Computed values

Q: What does r²SCAN+rVV10//rev-vdW-DF2 give for the reaction SiH3N(CH3)2* → N(CH3)2* + SiH3* on Si-terminated NbSi2(10-12) precovered with 3.9 N(CH3)2 per nm² (1.53 nm² cell) (remark: the same calculation in rev-vdW-DF2 missed its lab check on clean surfaces' barriers; the layer rearranges into a higher form than its reference, and a lower one may exist; the barrier may be far too high, as the top wasn't joined to the reactant; a lower path, on which other bonds change too, may exist; no saddle, as the path falls straight to the products)?
A: The top of the proposed energy profile, with the gas-phase reactant as the zero of energy is 0.50 eV.

Task: estimate the optB88-vdW//rev-vdW-DF2 result for WBr5(a) → WBr4(a) + Br(a) on Si-terminated t-WSi2(112) predosed to a coverage of 18.5 W atoms/nm² (1.24 nm² cell) (remark: the same calculation in rev-vdW-DF2 missed its lab check on clean surfaces' barriers; the layer is metastable; no saddle, as the path falls straight to the products; a reactant or product has no intact minimum; further bonds break past the saddle).
Answer: top of the proposed energy profile, with the gas-phase reactant as the zero of energy -9.01 eV

Task: estimate the optB88-vdW//rev-vdW-DF2 result for the reaction AlH3(N(CH3)3)* → AlH3* + N(CH3)3* on Al-terminated γ-TiAl(110) precovered with 3.7 N(CH3)2 per nm² (1.37 nm² cell) (remark: the same calculation in rev-vdW-DF2 missed its lab check on clean surfaces' barriers; the barrier may be far too high, as the path may not begin at the reactant's lowest pose; the layer rearranges into a higher form than its reference, and a lower one may exist; the barrier may be far too high, as the top wasn't joined to the reactant; no saddle, as the path falls straight to the products).
Answer: top of the proposed energy profile, with the gas-phase reactant as the zero of energy -0.81 eV

Q: What does r²SCAN+rVV10//rev-vdW-DF2 give for bond scission in Si2H6* yielding SiH3SiH2* + H* on Si-terminated TiSi(210) (axes chosen so that b < c < a) (remark: the same calculation in rev-vdW-DF2 missed its lab check; the barrier may be far too high, as the path may not begin at the reactant's lowest pose; no saddle, as the path falls straight to the products)?
A: The top of the proposed energy profile, with the gas-phase reactant as the zero of energy is -1.65 eV.

Q: What does rev-vdW-DF2 give for RhCl(PF3)2(a) → RhCl(PF3)(a) + PF3(a) on the rhodium (211) surface (remark: this method missed its lab check; it probably has a faster way to split; no saddle, as the path falls straight to the products)?
A: The top of the proposed energy profile, with the gas-phase reactant as the zero of energy is -4.03 eV.

Q: What does rev-vdW-DF2 give for SiHCl3(a) → SiHCl2(a) + Cl(a) on Si-terminated t-MoSi2(112) predosed to a coverage of 19.4 Mo atoms/nm² (1.24 nm² cell) (remark: this method missed its lab check on clean surfaces' barriers; no saddle was found on the path; further bonds break past the saddle)?
A: The top of the proposed energy profile, with the gas-phase reactant as the zero of energy is -0.89 eV.

Q: What does optB88-vdW//rev-vdW-DF2 give for the loss of one O atom from adsorbed MoOF4 to the Mo(110) surface, leaving MoF4* and O*, at an aluminum precoverage of 14.3 atoms per nm² (1.12 nm² cell) (remark: the same calculation in rev-vdW-DF2 missed its lab check on clean surfaces' barriers; the barrier may be far too high, as the path may not begin at the reactant's lowest pose; the barrier may be far too high, as the top wasn't joined to the reactant; no saddle, as the path falls straight to the products)?
A: The top of the proposed energy profile, with the gas-phase reactant as the zero of energy is -3.19 eV.

Task: estimate the rev-vdW-DF2 result for the surface step BH2OC(CF3)(CHC(CF3)(O))* → BHOC(CF3)(CHC(CF3)(O))* + H* on the Ir(111) surface (remark: this method missed its lab check; the path may not begin at the reactant's pose; no saddle was found on the path).
Answer: top of the proposed energy profile, with the gas-phase reactant as the zero of energy -2.24 eV